Calculated properties

Compound  Symmetry  Functional  Result
Li$_{4}$CoRuO$_{6}$ (lithium cobalt ruthenium oxide)  C2  HSE  calculated least direct gap 2.82 eV
intermetallic Sc$_{4}$Mg$_{3}$Zr  P4/mmm  r²SCAN  plasma frequency 3.06 eV; rms Fermi velocity 3.21 ×10⁵ m/s; resistivity times mean free path 18.6 ×10⁻¹⁶ Ω m²; lowest plasma frequency 1.80 eV; highest plasma frequency 3.52 eV; resistivity times mean free path along best axis 14.3 ×10⁻¹⁶ Ω m²